Compound	Symmetry	Case	Theory	Remark	Result
Pt(111) (clean surface)	-	O atom (bonded to Ru) of intact adsorbed RuO4, coverage 0.94 per nm²	PBEsol ΔSCF on r2SCAN+rVV10 geometries	not checked against measurements; a charge-transfer final state, so the main line may lie higher	O 1s binding energy shift relative to O bonded to Ru in gas-phase RuO4 (work function of the adsorbate-free surface added) -4.19 eV
In-Ga-Zn oxide (amorphous, 3:2:1 metal atomic ratio)	-	O atom (neighbours Ga at 1.87 Å (which has 5 O), In at 2.11 Å (6 O), In at 2.12 Å (6 O)), defect-free, quenched sample 7	r2SCAN ΔSCF	not checked against measurements; a learned potential made the glass	O 1s chemical shift in binding energy, referenced to the average of all O sites in the defect-free film -0.28 eV
amorphous Al2O3 film on amorphous SiO2	-	O atom (bonded to 3 Al at 1.78 to 1.88 Å; 2.6 Å from the defect's centre; 5.4 Å into the amorphous Al2O3 from the interface) at an O vacancy (charge -2; 5.2 Å into the amorphous Al2O3 from the interface) in a stack	HSE06 ΔSCF	atoms' shifts narrowly missed their lab check; one small model of the interface	ΔEB(O 1s) referenced to the average line position inside the a-Al2O3 layer without the defect -0.83 eV
a-InZnO (In:Zn = 1:1)	-	O atom (of those within 4 Å) whose 1s level changes most at an O vacancy (charge +2)	LAK ΔSCF on r2SCAN geometries	not checked against measurements; a learned potential made the glass; without the cell's charged background, about 0.2 eV higher per unit of positive charge; some sites aren't minima in HSE06; some sites include a lasting rearrangement of the glass	O 1s ⟨ΔEb⟩ over 32 sites (zero at the mean O binding energy of the film without defects) 0.37 eV; shift in O 1s core-electron binding energy (ΔCEBE) from the O average of the film without defects, minimum of 32 sites -0.65 eV; XPS binding-energy shift of O 1s from the oxygen average in the defect-free film (highest value among 32 sites) 1.25 eV; average O 1s binding energy of the 9 sites bonded to 2 In and 2 Zn minus the average for O in the defect-free film 0.32 eV; average O 1s binding energy shift of the 4 O atoms coordinated by 3 In, with respect to the O average in the defect-free film 0.21 eV; average O 1s binding energy of the 8 sites bonded to 3 In and 1 Zn minus the average for O in the defect-free film 0.50 eV
OCH3-functionalized α-cristobalite SiO2(101) (4.9 groups/nm²)	-	O atom (in CO; bonded to C) of reacted CO (turned into C2H3O (with CH3 from the slab, on O)), coverage 0.61 per nm²	HSE06 ΔSCF on r2SCAN+rVV10 geometries	not checked against measurements; other products may be lower	O 1s core-level shift (CLS) from the line of O bound to C in gas-phase CO -6.02 eV
In-Ga-Zn oxide (amorphous, 1:1:4 metal atomic ratio)	-	O atom (neighbours Zn at 1.88 Å (which has 4 O), Zn at 1.92 Å (4 O), In at 2.27 Å (6 O), Zn at 2.47 Å (4 O); 2.57 Å from the defect) at an O vacancy with one H 2.9 Å away (charge -1; as H on metal; the missing O was bonded to 4 Zn; the metals nearest to the vacant site are Zn at 1.1 Å, Zn at 1.6 Å, Zn at 2.2 Å, Zn at 3.2 Å and Zn at 3.3 Å)	HSE06 ΔSCF on r2SCAN geometries	not checked against measurements; a learned potential made the glass; metals trap two of the electrons, and in HSE06 such forms are almost never as stable as charge +1; includes a lasting rearrangement of the glass; without the cell's charged background, about 0.2 eV higher per unit of positive charge	O 1s chemical shift in binding energy, referenced to the average of all O sites in the defect-free film -0.88 eV
clean GaN(10-10)	-	O atom (bonded to 2 O) of intact adsorbed O3, coverage 1.01 per nm²	HSE06 ΔSCF on r2SCAN+rVV10 geometries	not checked against measurements; at best metastable, as a reacted form is lower; less sure, as electrons probably drifted into a level that the hole pulls down	core-level shift of O 1s with respect to the O bonded to 2 O in gaseous O3 -9.06 eV
a-Ga2O3	-	O atom (of a hydroxyl; neighbours Ga at 1.91 Å (which has 4 O), Ga at 2.05 Å (6 O), Ga at 2.30 Å (6 O); H at 0.976 Å; 0.98 Å from the defect) at interstitial H (charge +1; as a hydroxyl; nearest metals Ga at 2.3 Å, Ga at 2.4 Å, Ga at 2.7 Å, Ga at 2.7 Å and Ga at 3.0 Å)	r2SCAN ΔSCF	a learned potential made the glass; without the cell's charged background, about 0.2 eV higher per unit of positive charge	O 1s chemical shift in binding energy, referenced to the average of all O sites in the defect-free film 1.72 eV
amorphous Al2O3 on monolayer WSe2	-	O atom (bonded to 2 Al at 1.71 to 1.75 Å with an angle of 132°; 0.0 Å from the defect's centre; 1.3 Å into the amorphous Al2O3 from the interface) at an O dangling bond (backed by two Al) (charge -1; 1.3 Å into the amorphous Al2O3 from the interface) in a stack	PBEsol ΔSCF on HSE06+D3(BJ) geometries	atoms' shifts narrowly missed their lab check; one small model of the interface	ΔEB(O 1s) referenced to the average line position inside the a-Al2O3 layer without the defect -2.17 eV; initial-state contribution to the O 1s core-level shift relative to the mean line position inside defect-free amorphous Al2O3 -1.66 eV; final-state contribution to the O 1s core-level shift relative to the mean line inside defect-free amorphous Al2O3 -0.51 eV
In-Ga-Zn oxide (amorphous, 2:1:2 metal atomic ratio)	-	O atom (neighbours Zn at 1.95 Å (which has 4 O), Ga at 2.07 Å (5 O), In at 2.21 Å (6 O), In at 2.29 Å (6 O); 3.53 Å from the defect) at an O vacancy holding one H (charge +1; as H on metal; the missing O was bonded to 2 Ga and 1 Zn; nearest metals Ga at 1.7 Å, Zn at 2.1 Å, Ga at 2.8 Å, Zn at 2.9 Å and In at 3.4 Å)	r2SCAN ΔSCF	not checked against measurements; a learned potential made the glass; includes a lasting rearrangement of the glass; without the cell's charged background, about 0.2 eV higher per unit of positive charge	O 1s chemical shift in binding energy, referenced to the average of all O sites in the defect-free film 0.13 eV
Ir(111) (clean surface)	-	O atom (in O3Ru; bonded to Ru, and to Ir of the surface; one of 2 alike) of the adsorbed product of the step RuO4 → RuO3* + O*, coverage 0.98 per nm²	RPBE ΔSCF on r2SCAN+rVV10 geometries	not checked against measurements; the product may have lower forms	O 1s binding energy shift relative to O bonded to Ru in gas-phase RuO4 (work function of the adsorbate-free surface added) -4.00 eV
Si(111)–SiO2 interface	-	O atom (bonded to 2 Si at 1.63 to 1.64 Å with an angle of 150°; 0.0 Å from the defect's centre; 4.2 Å into the amorphous SiO2 from the interface) at an O dangling bond (backed by one Si) (charge +1; 4.2 Å into the amorphous SiO2 from the interface) in a stack	PBEsol ΔSCF on HSE06 geometries	atoms' shifts narrowly missed their lab check; one small model of the interface; atoms move off their sites; the defect has rebonded away from its first site; a final state kept from drawing electrons into an empty level; not converged with the cell's size	defect-induced shift in the O 1s binding energy of the same atom -0.29 eV; O 1s binding-energy shift excluding final-state screening, vs. the same atom with no defect 0.36 eV
hexagonal La2O3	P-3m1	Ti on La's site, charge -1, atom: O with 3 La at 2.26 to 2.36 Å, 3.3 Å from the defect	r2SCAN ΔSCF	such values missed their lab check; the ground state's spin is unsure	ΔEB(O 1s) relative to the same site in the perfect lattice -0.58 eV; O 1s binding energy minus its site-averaged value in the defect-free lattice -0.45 eV; initial-state component of the oxygen 1s XPS chemical shift, referenced to the same crystallographic site in the defect-free host -0.49 eV; final-state term of the O 1s CLS (referenced to the equivalent site in the defect-free bulk) -0.09 eV
SiO2/GaN (polar faces)	-	O atom (bonded to 1 Si at 1.66 Å and 2 Ga at 1.93 to 2.02 Å; 2.9 Å from the defect's centre; 0.6 Å into the amorphous SiO2 from the interface at the Ga face (0001) of GaN) at an N vacancy with added F (charge +2; 1.4 Å into the GaN from the interface at the Ga face (0001) of GaN) in a stack	PBEsol ΔSCF on HSE06 geometries	atoms' shifts narrowly missed their lab check; one small model of the interface	defect-induced shift in the O 1s binding energy of the same atom 1.30 eV; O 1s binding-energy shift excluding final-state screening, vs. the same atom with no defect 1.36 eV; final-state contribution to the O 1s core-level shift relative to the same atom without the defect -0.06 eV
HfO2/SiO2 on Si(001)	-	O atom (bonded to 1 B at 1.36 Å and 1 Si at 1.67 Å with an angle of 136°; bonded to the added B; 0.3 Å into the Si from the Si/SiO2 interface at the channel's upper face) at a Si dangling bond (backed by two Si and one O) with B in place of the Si (charge 0; 1.0 Å into the Si from the Si/SiO2 interface at the channel's upper face) in a stack	PBEsol ΔSCF on HSE06 geometries	atoms' shifts narrowly missed their lab check; one small model of the interface; includes this model's interface dipole	O 1s core-level shift relative to the mean binding energy inside the defect-free amorphous SiO2 on the channel's upper face -0.61 eV; initial-state contribution to the O 1s core-level shift, referenced to the mean line in the defect-free amorphous SiO2 on the channel's upper face 0.53 eV; final-state (screening) part of the O 1s shift relative to the mean line inside the amorphous SiO2 on the channel's upper face without the defect -1.14 eV
In-Ga-Zn oxide (amorphous, 2:3:1 metal atomic ratio)	-	O atom (neighbours Ga at 1.79 Å (which has 4 O), In at 2.11 Å (5 O), In at 2.14 Å (6 O); 3.22 Å from the defect) at an O vacancy with one H 2.5 Å away (charge -1; as H on metal; the missing O was bonded to 2 Ga and 1 Zn; the metals nearest to the vacant site are Ga at 1.4 Å, Zn at 1.6 Å, Ga at 2.9 Å, Ga at 3.4 Å and Zn at 3.4 Å)	r2SCAN ΔSCF	not checked against measurements; a learned potential made the glass; metals trap two of the electrons, and in HSE06 such forms are almost never as stable as charge +1; without the cell's charged background, about 0.2 eV higher per unit of positive charge	O 1s chemical shift in binding energy, referenced to the average of all O sites in the defect-free film -0.11 eV
bare GaAs(110)	-	O atom (bonded to C and Al, and to Ga of the surface) of intact adsorbed AlMe2(OiPr), coverage 0.74 per nm²	PBEsol ΔSCF on r2SCAN+rVV10 geometries	not checked against measurements	ΔEB(O 1s) relative to gas-phase Al(CH3)2(OiPr) (O bonded to C and Al) -0.26 eV
amorphous Al2O3 film on amorphous In3GaZn2O8	-	O atom (bonded to 3 Al at 1.73 to 2.04 Å; 5.0 Å from the defect's centre; 4.3 Å into the amorphous Al2O3 from the interface) at an O vacancy (charge 0; 0.4 Å into the amorphous Al2O3 from the interface) in a stack	PBEsol ΔSCF on HSE06 geometries	atoms' shifts narrowly missed their lab check; one small model of the interface	ΔEB(O 1s) referenced to the average line position inside the a-Al2O3 layer without the defect -0.41 eV; initial-state contribution to the O 1s core-level shift relative to the mean line position inside defect-free amorphous Al2O3 -0.28 eV; final-state contribution to the O 1s core-level shift relative to the mean line inside defect-free amorphous Al2O3 -0.13 eV
SiO2 on InGaZnO4 (both amorphous, model 2)	-	O atom (bonded to 1 H at 0.96 Å, 1 Ga at 2.05 Å and 1 In at 2.07 Å; bonded to the added H; 0.9 Å into the amorphous InGaZnO4 from the interface) at interstitial H (charge +1; 0.6 Å into the amorphous InGaZnO4 from the interface) in a stack	HSE06 ΔSCF	atoms' shifts narrowly missed their lab check; one small model of the interface; atoms move off their sites	defect-induced shift in the O 1s binding energy of the same atom 1.73 eV
rhombohedral LaAlO3	-	Sn_{Al} defect, charge -1, atom: O with 1 Al at 1.80 Å, 1 Sn at 2.18 Å and 3 La at 2.28 to 3.23 Å, 2.2 Å from the defect	r2SCAN ΔSCF	such values missed their lab check	O 1s core-level shift relative to the perfect crystal -1.06 eV; initial-state O 1s binding-energy shift with respect to the pristine crystal -0.72 eV; final-state relaxation contribution to the O 1s BE shift from the perfect-lattice value -0.34 eV
In-Ga-Zn oxide (amorphous, 3:1:2 metal atomic ratio)	-	O atom (neighbours Zn at 1.89 Å (which has 4 O), Zn at 1.91 Å (5 O), In at 2.10 Å (6 O); 3.59 Å from the defect) at an O vacancy with one H 3.3 Å away (charge -1; as H on metal; the missing O was bonded to 3 In and 1 Zn; the metals nearest to the vacant site are In at 1.7 Å, In at 2.1 Å, In at 2.5 Å, In at 2.7 Å and Zn at 3.7 Å)	LAK ΔSCF on r2SCAN geometries	not checked against measurements; a learned potential made the glass; it may ionize in a larger cell; metals trap two of the electrons, and in HSE06 such forms are almost never as stable as charge +1; without the cell's charged background, about 0.2 eV higher per unit of positive charge	O 1s chemical shift in binding energy, referenced to the average of all O sites in the defect-free film -0.84 eV
amorphous Al2O3 between Pt(111) electrodes	-	O atom (bonded to 3 Al at 1.78 to 1.84 Å; 4.8 Å into the amorphous Al2O3 from the electrode's outer plane) in a stack	r2SCAN ΔSCF	atoms' shifts narrowly missed their lab check; one small model of the interface; the shift's zero is unsure by a few tenths of an eV	O 1s core-level shift with respect to the mean binding energy in a-Al2O3 3–5.5 Å from the metal 0.21 eV
amorphous In-Zn oxide (In:Zn = 1:2)	-	O atom (neighbours Zn at 1.96 Å (which has 4 O), Zn at 1.99 Å (4 O), Zn at 1.99 Å (5 O), In at 2.19 Å (4 O); 2.51 Å from the defect) at an O vacancy with one H 2.9 Å away (charge -1; as H on metal; the missing O was bonded to 1 In and 3 Zn; the metals nearest to the vacant site are Zn at 1.5 Å, Zn at 1.6 Å, Zn at 1.9 Å, In at 2.7 Å and In at 2.9 Å)	LAK ΔSCF on r2SCAN geometries	not checked against measurements; a learned potential made the glass; metals trap two of the electrons, and in HSE06 such forms are almost never as stable as charge +1; without the cell's charged background, about 0.2 eV higher per unit of positive charge	O 1s chemical shift in binding energy, referenced to the average of all O sites in the defect-free film -0.06 eV
zircon-type HfSiO4	-	H_{i}–Si_{Hf} complex, charge +1, atom: O with 2 Si at 1.67 to 1.69 Å and 1 Hf at 2.19 Å, 1.7 Å from the defect	PBEsol ΔSCF on r2SCAN geometries	such values missed their lab check	O 1s core-level shift relative to the perfect crystal 1.74 eV